{"compound": "AlB2-type zirconium diboride", "method": "RPBE", "density of states N(E) averaged over approximately EF ± 0.2 eV [states/eV per atom]": 0.100}
{"compound": "LaCu2", "space_group": "P6/mmm", "system": "-1% biaxial strain in the (11-20) plane", "method": "DFT (PBEsol)", "density of states N(E) averaged over approximately EF ± 0.2 eV [states/eV per atom]": 0.610, "⟨vF⟩ [10⁵ m/s]": 5.363, "ΔE vs. the undeformed cell [meV per atom]": 1.178, "mean biaxial stress (tension positive) [GPa]": -0.932}
{"compound": "Co3Pt2Ni2", "space_group": "No. 139", "method": "DFT (PBEsol)", "density of states N(E) averaged over approximately EF ± 0.2 eV [states/eV per atom]": 1.303, "spin polarization around the Fermi energy [%]": -70.20, "largest single-site spin moment (m_max) [μB]": 1.781}
{"compound": "Ag5CuIn2", "space_group": "Pmm2", "system": "+1.8% shear strain between [100] and [001]", "method": "DFT (PBE)", "density of states N(E) averaged over approximately EF ± 0.2 eV [states/eV per atom]": 0.335, "ΔE vs. the undeformed cell [meV per atom]": 0.517, "shear stress component [GPa]": 0.474}
{"compound": "MnPt2CoB2", "space_group": "Cm", "system": "+2.4% biaxial strain in the (001) plane", "method": "DFT (PBEsol)", "density of states N(E) averaged over approximately EF ± 0.2 eV [states/eV per atom]": 0.741, "spin polarization around the Fermi energy [%]": -30.75, "largest single-site spin moment (m_max) [μB]": 3.004, "ΔE vs. the undeformed cell [meV per atom]": 8.307, "mean biaxial stress (tension positive) [GPa]": 5.447}
{"compound": "CdHgS2", "space_group": "R-3m", "method": "DFT (PBE)", "density of states N(E) averaged over approximately EF ± 0.2 eV [states/eV per atom]": 0.262, "⟨vF⟩ [10⁵ m/s]": 4.125}
{"compound": "Li3Al2", "space_group": "No. 166", "system": "(11-20) in-plane biaxial strain of +1.2%", "method": "DFT (r2SCAN)", "density of states N(E) averaged over approximately EF ± 0.2 eV [states/eV per atom]": 0.184, "ΔE vs. the undeformed cell [meV per atom]": 0.899, "mean biaxial stress (tension positive) [GPa]": 1.252}
{"compound": "MoRu3", "space_group": "No. 187", "system": "+1.5% axial strain in the [11-20] direction", "method": "DFT (PBE)", "density of states N(E) averaged over approximately EF ± 0.2 eV [states/eV per atom]": 0.982, "⟨vF⟩ [10⁵ m/s]": 4.604, "ΔE vs. the undeformed cell [meV per atom]": 3.031, "applied uniaxial stress (σ > 0 for tension) [GPa]": 5.033}
{"compound": "HfWCSi", "space_group": "No. 160", "system": "(0001) in-plane biaxial strain of -0.8%", "method": "WC", "density of states N(E) averaged over approximately EF ± 0.2 eV [states/eV per atom]": 0.365, "⟨vF⟩ [10⁵ m/s]": 3.661}
{"compound": "mercury(I) fluoride", "space_group": "No. 216", "method": "DFT (r2SCAN)", "density of states N(E) averaged over approximately EF ± 0.2 eV [states/eV per atom]": 0.389, "⟨vF⟩ [10⁵ m/s]": 6.264}
{"compound": "Ta2W2MoC5", "space_group": "No. 5", "system": "at p = 8 GPa", "method": "DFT (PBEsol)", "density of states N(E) averaged over approximately EF ± 0.2 eV [states/eV per atom]": 0.499}
{"compound": "In4N2PSb", "space_group": "No. 8", "system": "(001) in-plane biaxial strain of -1%", "method": "DFT (r2SCAN)", "density of states N(E) averaged over approximately EF ± 0.2 eV [states/eV per atom]": 0.142, "ΔE vs. the undeformed cell [meV per atom]": 1.478, "mean biaxial stress (tension positive) [GPa]": -1.101}